O vacancy in amorphous In–Zn–O with a cation ratio In:Zn of 1:5, averaged over samples | HISS (remark: a learned potential made the glass; not checked against measurements; some of its traps are shallow in r2SCAN, and may ionise in a larger cell) | thermodynamic (+2/0) level measured downwards from the conduction band minimum, with the site optimized separately for each charge state: -0.05 eV
H interstitial in an amorphous In-Ga mixed oxide (In:Ga = 3:1 by moles of metal), 180-atom cell, configuration 3 | HSE06 (relaxed in HSE06) (remark: a learned potential made the glass; not checked against measurements; the RPA puts such levels lower in energy) | E_CBM − ε(+1/-1) for the lowest-energy site at each q (hydride only at q = -1): -1.25 eV | thermodynamic (+1/-1) level measured downwards from the conduction band minimum, with the site optimized separately for each charge state: -0.97 eV
N dopant at the O site of amorphous In-Ga-O with cation ratio In:Ga = 1:1, O site, first coordination shell in the undefected structure: 2 Ga (1.84, 1.84 Å) + 1 In (2.18 Å) | DFT-r2SCAN (remark: a learned potential made the glass; not checked against measurements, and a related check on crystals missed; a single hole may be bound too weakly; one site in one model) | (-1/0) CTL below the CBM: 0.12 eV | (-1/0) CTL above the VBM: 1.63 eV
interstitial oxygen in amorphous indium gallium zinc oxide (In:Ga:Zn = 1:3:6), at a site where it rests at charge 0 as a peroxide ion, with O bonded to Ga at 1.92 Å, Zn at 2.13 Å, Zn at 2.19 Å, and O bonded to Zn at 2.08 Å, Ga at 2.08 Å | HSE06 (relaxed in HSE06) (remark: a learned potential made the glass; not checked against measurements, and a related check on crystals missed; the RPA puts such levels lower in energy; one site in one model; includes a lasting rearrangement of the glass) | (-2/0) CTL below the CBM: 1.33 eV
interstitially incorporated O₂ molecule in amorphous indium-zinc oxide (In:Zn molar ratio of 1:3), averaged over void-adjacent sites | HISS (remark: a learned potential made the glass; not checked against measurements, and a related check on crystals missed) | (-2/0) CTL below the CBM: 1.01 eV | (-1/0) CTL below the CBM: 1.24 eV | (-2/-1) CTL below the CBM: 0.76 eV
interstitial oxygen in amorphous indium gallium zinc oxide (In:Ga:Zn = 5:1:6), at a site where it rests at charge 0 as a peroxide ion, with O bonded to Zn at 2.05 Å, Zn at 2.16 Å, In at 2.22 Å, and O bonded to Zn at 1.94 Å, Zn at 2.24 Å, In at 2.32 Å, Zn at 2.46 Å | HISS (remark: a learned potential made the glass; not checked against measurements, and a related check on crystals missed; a single hole may be bound too weakly; one site in one model) | (-1/0) CTL below the CBM: 0.57 eV | (-2/-1) CTL below the CBM: 1.62 eV | (-1/0) CTL above the VBM: 2.45 eV | (-2/-1) CTL above the VBM: 1.40 eV
nitrogen incorporated in place of oxygen in an amorphous oxide of In, Ga and Zn in the atomic ratio 10:1:1, oxygen position formerly bound to gallium (1.83 Å), zinc (1.94 Å) and indium (2.13 Å) | DFT-HSE06 (remark: a learned potential made the glass; not checked against measurements, and a related check on crystals missed; the RPA puts such levels lower in energy; one site in one model; may include the glass's own relaxation) | (-1/+1) CTL below the CBM: 0.16 eV
self-trapped holes (a peroxide at charge +2) in amorphous Ga2O3, on atoms within a few Å of an O site at the top of the valence band, originally bonded to Ga at 1.78 Å, Ga at 1.78 Å | HSE06 (relaxed in HSE06) (remark: a learned potential made the glass; not checked against measurements, and a related check on crystals missed; one site in one model) | (0/+2) CTL below the CBM: 2.68 eV | (+1/+2) CTL below the CBM: 2.36 eV | (0/+1) CTL below the CBM: 3.01 eV | (0/+2) CTL above the VBM: 1.02 eV | (+1/+2) CTL above the VBM: 1.35 eV | (0/+1) CTL above the VBM: 0.69 eV
N_O defect in amorphous In₂O₃, averaged over sites | HISS (remark: a learned potential made the glass; not checked against measurements, and a related check on crystals missed; a single hole may be bound too weakly) | (0/+1) CTL below the CBM: 0.75 eV | (-1/0) CTL below the CBM: 0.64 eV | (0/+1) CTL above the VBM: 2.19 eV | (-1/0) CTL above the VBM: 2.31 eV
N on O's site in amorphous In-Ga oxide (In:Ga = 2:1), at an O site originally bonded to Ga at 1.85 Å, In at 2.07 Å, In at 2.11 Å | DFT-HSE06 (remark: a learned potential made the glass; not checked against measurements, and a related check on crystals missed; the RPA puts such levels lower in energy; one site in one model; may include the glass's own relaxation) | (-1/+1) CTL below the CBM: 0.85 eV
fluorine incorporated in place of oxygen in an amorphous oxide of In, Ga and Zn in the atomic ratio 1:3:2, on a fourfold-coordinated O site with Ga (1.86, 1.87, 2.19 Å) and In (2.30 Å) neighbors in the pristine host | DFT-r2SCAN (remark: a learned potential made the glass; not checked against measurements; one site in one model; the ion has left its site, so it's more like an interstitial near a neutral vacancy) | (-1/+1) CTL below the CBM: -0.44 eV
nitrogen incorporated in place of oxygen in an amorphous oxide of In, Ga and Zn in the atomic ratio 2:3:1, where the removed O had bonds to Ga (1.86 Å), Zn (2.05 Å) and In (2.10 and 2.30 Å) | DFT-r2SCAN (remark: a learned potential made the glass; not checked against measurements, and a related check on crystals missed; a single hole may be bound too weakly; one site in one model) | (0/+1) CTL below the CBM: 0.30 eV | (-1/0) CTL below the CBM: 0.92 eV | (0/+1) CTL above the VBM: 1.05 eV | (-1/0) CTL above the VBM: 0.43 eV
interstitial O₂ molecule in 4:2:3 amorphous In-Ga-Zn oxide (ratio In:Ga:Zn), void-adjacent site where it sits as triplet O₂ in charge state 0, one O not bonded to any metal, the other bonded to In at 2.59 Å | DFT-r2SCAN (remark: a learned potential made the glass; not checked against measurements, and a related check on crystals missed; one site in one model; includes a lasting rearrangement of the glass) | (-1/0) CTL below the CBM: 0.58 eV | (-2/-1) CTL below the CBM: 0.32 eV
oxygen vacancy containing a single hydrogen atom, amorphous InGaZnO₄, 3 K/ps cooling, averaged over sites | HISS (remark: a learned potential made the glass; not checked against measurements; leaves out sites that trap nothing, so probably too deep for the whole film; some of its traps are shallow in r2SCAN, and may ionise in a larger cell) | (-1/+1) CTL below the CBM: -0.43 eV | CTL (+1/-1) depth from the CBM, including any downhill hop at each charge: -0.52 eV
interstitial O in amorphous In-Ga-Zn oxide (In:Ga:Zn = 5:1:3), at a site where it rests at charge 0 as a peroxide ion, with O bonded to Ga at 1.92 Å, In at 2.46 Å, In at 2.61 Å, and O bonded to Zn at 2.11 Å, In at 2.15 Å | DFT-r2SCAN (remark: a learned potential made the glass; not checked against measurements, and a related check on crystals missed; a single hole may be bound too weakly; one site in one model) | (-1/0) CTL below the CBM: 0.68 eV | (-2/-1) CTL below the CBM: 0.67 eV | (-1/0) CTL above the VBM: 0.31 eV | (-2/-1) CTL above the VBM: 0.32 eV
interstitial hydrogen in amorphous indium gallium zinc oxide (In:Ga:Zn = 2:1:1), 171-atom cell, configuration 5 | DD-PBE0 (remark: a learned potential made the glass; not checked against measurements) | E_CBM − ε(+1/-1) for the lowest-energy site at each q (hydride only at q = -1): -0.72 eV | thermodynamic (+1/-1) level measured downwards from the conduction band minimum, with the site optimized separately for each charge state: -0.39 eV